| Crystal | Space group | Case | Functional | Remark | Surface energy [J/m2] |
|---|---|---|---|---|---|
| (010) BaScAuTe3 surface | P2_1/m, monoclinic | 13.0 Å thick film | HSE06 | - | 0.41 |
| Mg4PtSi2 | R-3m | (11-20) surface, 11.0 Å film | optB88-vdW | doubtful: it includes the strain energy of another functional's geometry | 1.10 |
| (100) Pt4Pd3 surface | Immm, orthorhombic | 4.1 Å thick film | LDA | doubtful: it includes the strain energy of another functional's geometry | 2.70 |
| (110) RhCu4Zn5 surface | P4/mmm, tetragonal | 4.2 Å thick film | r2SCAN | - | 1.37 |
| (110) V5WRu4 surface | P4/mmm, tetragonal | 8.5 Å thick film | HSE06 | doubtful: it includes the strain energy of another functional's geometry | 2.76 |
| (001) K2Ag2GeS4 surface | Fddd, orthorhombic | 5.2 Å thick film | HSE12s | doubtful: it includes the strain energy of another functional's geometry | 0.19 |
| (001) MnAu5Cu6 surface | Immm, orthorhombic | 17.8 Å thick film | HSE06 | doubtful: it includes the strain energy of another functional's geometry | 1.12 |
| AgCdGaTe3 | Cm | (010) surface, 4.4 Å film | r2SCAN+D3(BJ) | - | 0.32 |
| (010) CdSiN2 surface | Pna2_1, orthorhombic | 6.7 Å thick film | HISS | doubtful: it includes the strain energy of another functional's geometry | 1.93 |
| (11-20) Ta2RuCoSi2 surface | R-3m, rhombohedral | 5.9 Å thick film | r2SCAN+rVV10 | - | 2.38 |
| (101) Ru4NiAl5 surface | P4/mmm, tetragonal | 11.7 Å thick film | BEEF-vdW | doubtful: it includes the strain energy of another functional's geometry | 2.68 |
| (11-20) NiTe surface | R3m, rhombohedral | 10.3 Å thick film | r2SCAN+rVV10+SOC | doubtful: it includes the strain energy of another functional's geometry | 0.73 |
| CoIn2 | Fddd | (010) surface, 9.4 Å film | WC | doubtful: it includes the strain energy of another functional's geometry | 1.13 |
| La2AgP2O | C2/m | (110) surface, 12.1 Å film | MACE-MPA-0 (machine-learned potential) | - | 1.05 |
| (110) WRh3Al2 surface | P4/mmm, tetragonal | 12.1 Å thick film | r2SCAN | - | 2.41 |
| (110) TaNiAl2 surface | P4/mmm, tetragonal | 8.0 Å thick film | LDA | doubtful: it includes the strain energy of another functional's geometry | 2.17 |